According to r²SCAN, the cobalt beryllium silicide Co3Be2Si (P-3m1) has a real part of the dielectric function at 633 nm of 1.8 and an ε_2 at 633 nm of 19.

At the r²SCAN level, Sr2PtAgZn6 intermetallic (C2/m) shows a real part of the dielectric function at 633 nm of -11 and an ε_2 at 633 nm of 13.